Compound	System	Theory	Remark	Result
gas-phase reaction Sn(NMe2)(OiPr)3 → Sn(OiPr)3 + NMe2	-	a collision-limit estimate on PBE0-D3(BJ)	not checked against measurements	upper limit of log10 k∞ (k∞ in s⁻¹) at 200 °C -5.6; upper limit of log10 k∞ (k∞ in s⁻¹) at 300 °C -1.2; upper limit of log10 k∞ (k∞ in s⁻¹) at 400 °C 1.9
gas-phase reaction SiMe2(NMe2)2 → SiMe2(NMe2) + NMe2	-	a collision-limit estimate on PBE0-D3(BJ)	not checked against measurements	upper limit of log10 k∞ (k∞ in s⁻¹) at 200 °C -21.3; upper limit of log10 k∞ (k∞ in s⁻¹) at 300 °C -14.1; upper limit of log10 k∞ (k∞ in s⁻¹) at 400 °C -9.0
the gas-phase reaction Zr(NCO)(NMe2)3 → Zr(NMe2)3 + NCO	-	a collision-limit estimate on ωB97M-V//PBE0-D3(BJ)	not checked against measurements	upper limit of log10 k∞ (k∞ in s⁻¹) at 200 °C -39.7; upper limit of log10 k∞ (k∞ in s⁻¹) at 300 °C -29.5; upper limit of log10 k∞ (k∞ in s⁻¹) at 400 °C -22.3
gas-phase reaction Si(iPr)(NMe2)3 → Si(NMe2)3 + iPr	-	a collision-limit estimate on ωB97M(2)//PBE0-D3(BJ)	not checked against measurements	upper limit of log10 k∞ (k∞ in s⁻¹) at 200 °C -18.3; upper limit of log10 k∞ (k∞ in s⁻¹) at 300 °C -11.4; upper limit of log10 k∞ (k∞ in s⁻¹) at 400 °C -6.6
gas-phase reaction ZnCl(NC4H8) → ZnCl + NC4H8	NC4H8: pyrrolidino	a collision-limit estimate on ωB97M(2)//PBE0-D3(BJ)	not checked against measurements	upper limit of log10 k∞ (k∞ in s⁻¹) at 200 °C -12.7; upper limit of log10 k∞ (k∞ in s⁻¹) at 300 °C -7.2; upper limit of log10 k∞ (k∞ in s⁻¹) at 400 °C -3.4
gas-phase reaction SnCl2(C2H4) → SnCl2 + C2H4	-	a collision-limit estimate on ωB97M-V//PBE0-D3(BJ)	not checked against measurements; a ligand is only loosely held; at the collision or kT/h limit	upper limit of log10 k∞ (k∞ in s⁻¹) at 200 °C 13.0
the gas-phase reaction ZrF(OH)3 → ZrF(OH)2 + OH	-	a collision-limit estimate on PBE0-D3(BJ)	not checked against measurements	upper limit of log10 k∞ (k∞ in s⁻¹) at 200 °C -39.0; upper limit of log10 k∞ (k∞ in s⁻¹) at 300 °C -29.2; upper limit of log10 k∞ (k∞ in s⁻¹) at 400 °C -22.4
gas-phase reaction Al(NH2)(NMe2)2 → Al(NMe2)2 + NH2	-	a collision-limit estimate on CCSD(T)//PBE0-D3(BJ)	not checked against measurements	upper limit of log10 k∞ (k∞ in s⁻¹) at 200 °C -30.6; upper limit of log10 k∞ (k∞ in s⁻¹) at 300 °C -22.1; upper limit of log10 k∞ (k∞ in s⁻¹) at 400 °C -16.1
gas-phase reaction AlMe2(OSiH3) → AlMe(OSiH3) + Me	-	a collision-limit estimate on ωB97M-V//PBE0-D3(BJ)	not checked against measurements	upper limit of log10 k∞ (k∞ in s⁻¹) at 200 °C -22.5; upper limit of log10 k∞ (k∞ in s⁻¹) at 300 °C -15.6; upper limit of log10 k∞ (k∞ in s⁻¹) at 400 °C -10.7
gas-phase reaction WOF4(NCMe) → WOF4 + MeCN	NCMe: acetonitrile	a collision-limit estimate on CCSD(T)//PBE0-D3(BJ)	not checked against measurements	upper limit of log10 k∞ (k∞ in s⁻¹) at 200 °C 7.8; upper limit of log10 k∞ (k∞ in s⁻¹) at 300 °C 9.3; upper limit of log10 k∞ (k∞ in s⁻¹) at 400 °C 10.4
the gas-phase reaction Hf(MeCp)Br3 → Hf(MeCp)Br2 + Br	-	a collision-limit estimate on r2SCAN-D4//PBE0-D3(BJ)	not checked against measurements	upper limit of log10 k∞ (k∞ in s⁻¹) at 200 °C -28.7; upper limit of log10 k∞ (k∞ in s⁻¹) at 300 °C -20.7; upper limit of log10 k∞ (k∞ in s⁻¹) at 400 °C -15.1
gas-phase reaction TaCl4(SH) → TaCl4 + SH	-	a collision-limit estimate on CCSD(T)//PBE0-D3(BJ)	not checked against measurements	upper limit of log10 k∞ (k∞ in s⁻¹) at 200 °C -12.4; upper limit of log10 k∞ (k∞ in s⁻¹) at 300 °C -7.2; upper limit of log10 k∞ (k∞ in s⁻¹) at 400 °C -3.5